Sr2NiSbO6 (Fm-3m, no. 225)
functional: r²SCAN
near-Fermi-level density of states (DOS, window half-width ≈ 0.4 eV): 0.158 states/eV per atom
Hill shear modulus: 101.5 GPa
Young's modulus E in the Hill approximation: 253.5 GPa
c11: 302.6 GPa
c12: 100.4 GPa
c44: 101.9 GPa

La2NTe (Cccm, no. 66), Se(Te) center, 1 in 8
functional: LDA
near-Fermi-level density of states (DOS, window half-width ≈ 0.4 eV): 0.520 states/eV per atom

Mn2IrRhCo2Al2 (P-4m2), Ru substituting for Ir, 1 in 4
functional: r²SCAN+rVV10
near-Fermi-level density of states (DOS, window half-width ≈ 0.4 eV): 0.717 states/eV per atom
DOS spin polarization near EF: 30.79 %
total magnetic moment per cell: 32.8 μ_B
maximum spin magnetic moment on a single atom: 3.255 μ_B

YbOs2 (P6_3/mmc, no. 194), Sr(Yb) center, 1 in 12
functional: rMS-RPBEl
near-Fermi-level density of states (DOS, window half-width ≈ 0.4 eV): 0.962 states/eV per atom